Calculated properties

hybrid DFT (HSE06) predicts that FrRb2Ag3As2 (R-3m) (on the lattice of FrRb2Ag3Sb2) has a calculated direct band gap of 1.971 eV.
HSE06+D3(BJ) gives TeOF2 (P1) a calculated direct band gap of 5.118 eV.
r²SCAN+rVV10 gives Ge3SiO8 (Pmmm) a calculated direct band gap of 3.247 eV.
WC gives NbKS2 (P-6m2) a calculated direct band gap of 1.297 eV.
GW (G0W0@r²SCAN) gives CuLi4NBrCl (Imm2) a calculated direct band gap of 2.127 eV.
TPSSh gives MgCd3Hg2Te6 (P3m1) (+2.4% uniaxial strain along [1-100]) a calculated direct band gap of 0.736 eV.
LC-ωPBE predicts that Li2O (Pnma) (+0.8% uniaxial strain along [100]) has a calculated direct band gap of 13.23 eV.
DFT-LDA gives InGaAl2P4 (Amm2) (+1% biaxial strain in the (001) plane) a calculated direct band gap of 1.205 eV.
DFT-LDA gives Al3GaC2O2 (Fmm2) a calculated direct band gap of 1.314 eV.
hybrid DFT (HSE06) predicts that Cs2ZrI6 (Fm-3m) has a calculated direct band gap of 2.807 eV.
r²SCAN+D3(BJ) predicts that SnBr3 (C2/m) has a calculated direct band gap of 2.546 eV.
DFT (r2SCAN) predicts that Mg2Cd3SSe4 (R3m) has a calculated direct band gap of 1.529 eV.
v2-sregTM predicts that Ga2In4P5As (P3m1) has a calculated direct band gap of 0.416 eV.
HISS gives Li3NaB2F10 (C2/m) (biaxially strained by -0.5% in the (001) plane) a calculated direct band gap of 10.96 eV, a strain-induced change in total energy of 0.155 meV atom⁻¹ and a direction-averaged in-plane stress σip (positive for tension) of -0.459 GPa.
HSE12s gives IrAuO2 (P6_3/mmc) a calculated direct band gap of 2.996 eV.
DFT (r2SCAN) predicts that Ga5P2As2Sb (R3m) (under 6 GPa pressure) has a calculated direct band gap of 0.399 eV.
DFT (r2SCAN) predicts that ZnK2Cs2P2 (R-3m) (biaxially strained by -0.75% in the (11-20) plane) has a calculated direct band gap of 1.594 eV.
DFT (r2SCAN) predicts that Al2B3N5 (Imm2) (-1% biaxial strain in the (001) plane) has a calculated direct band gap of 3.880 eV.
PBEsol+SOC predicts that AgMgKTe2 (I-4m2) has a calculated direct band gap of 1.194 eV.
hybrid DFT (HSE06) gives In2MgGeN4 (I-42m) (biaxially strained by -0.5% in the (100) plane) a calculated direct band gap of 1.994 eV, a strain-induced change in total energy of 0.422 meV atom⁻¹ and a direction-averaged in-plane stress σip (positive for tension) of -1.007 GPa.
hybrid DFT (HSE06) predicts that AcTlSe2 (R-3m) has a calculated direct band gap of 2.454 eV.
hybrid DFT (HSE06) predicts that antifluorite Rb2S has a calculated direct band gap of 3.247 eV.
DFT-LDA gives CdSrAsI (R-3m) (biaxially strained by +2% in the (0001) plane) a calculated direct band gap of 0.367 eV.
TASK predicts that Fr4ZnSb2 (R-3m) has a calculated direct band gap of 2.526 eV.
hybrid DFT (HSE06) gives Sc2Se3 (Pnma) a calculated direct band gap of 0.920 eV. Experimentally, Sc2Se3 (Fddd) has a band gap of 2.13 eV.
hybrid DFT (HSE06) predicts that GaBNP (Pmc2_1) has a calculated direct band gap of 1.518 eV.
TPSSh gives AgK2Cs3Sb2 (R-3m) (biaxially strained by -1.5% in the (0001) plane) a calculated direct band gap of 1.982 eV, a strain-induced change in total energy of 2.353 meV atom⁻¹ and a direction-averaged in-plane stress σip (positive for tension) of -0.564 GPa.
DFT (PBEsol) gives Sn2Mg2GeO8 (C2) a calculated direct band gap of 2.731 eV.
HSE06+D3 predicts that IBrCl2 (P-1) (under 2 GPa pressure) has a calculated direct band gap of 2.500 eV.
hybrid DFT (HSE06) gives Mg2Hg2Zn3Te7 (R3m) a calculated direct band gap of 1.247 eV.
DD-PBE0 predicts that zinc-blende GaN (F-43m) (under uniaxial strain of -3% in the [111] direction) has a calculated direct band gap of 2.984 eV. Measurements on unstrained GaN (zincblende, F-43m) find a band gap of 3.28 eV (0 K).
DFT-LDA predicts that In2GeF4 (I4/mmm) has a calculated direct band gap of 1.998 eV.